Calculated properties

SCAN run on Sc₃As₂Se (space group P3̄m1), +1.5% uniaxial strain along [11-20] finished: volume = 20.6 Å³ per atom
MACE-MPA-0 (machine-learned potential) run on Ti3S5 (space group C2/c) finished: volume = 18.2 Å³ per atom
r2SCAN run on MgGeTl₂In₂O₈ (space group Cm) finished: calculated minimum direct energy gap = 1.313 eV
PBEsol run on Ni2CuTi5 (space group Imm2), on the lattice of Ni2CuAl5 finished: DOS near E_F (about ±0.2 eV) = 1.364 states/eV per atom, arithmetic mean of the Voigt and Reuss shear moduli = 34.67 GPa, VRH Young's modulus = 97.90 GPa, Hill-averaged Poisson ratio = 0.412, aggregate compressional wave velocity V_P = 5.896 km s⁻¹, polycrystalline shear wave velocity = 2.283 km s⁻¹
r2SCAN run on TiNi₃ (space group P6₃/mmc) finished: volume = 11.4 Å³ per atom
LDA run on LuCoIr4 (space group Cmmm), at 10 GPa finished: DOS near E_F (about ±0.2 eV) = 1.276 states/eV per atom
LDA run on LaYO₃ (lanthanum yttrium oxide) (space group P6̄m2), +1.6% biaxial strain in the (0001) plane, other dimensions held finished: directional harmonic mean hole mass ⟨1/m_h*⟩⁻¹ = 1.567 m_e, E(ε) − E(0) = 6.951 meV per atom, mean in-plane stress σ_∥ (positive = tensile) = 3.613 GPa
HSE12s run on Sr₃Ca₃Pb₁₀ (space group C2), on the lattice of Sr3Ca3Sn10 finished: DOS near E_F (about ±0.4 eV) = 0.389 states/eV per atom
HSE06+D3(BJ) run on 1T-silicon ditelluride (space group P3̄m1), -1.2% uniaxial strain along [1-100] finished: calculated energy band gap = 0.00 eV
SevenNet-l3i5 (machine-learned potential) run on LiBa₂O₆I (space group Fm3̄m) finished: volume = 14.3 Å³ per atom
r2SCAN run on Zr₂PdSi₂ (space group Immm) finished: volume = 17.0 Å³ per atom
r2SCAN run on Zr₂NbNi₄Si₄ (space group Imm2) finished: volume = 13.8 Å³ per atom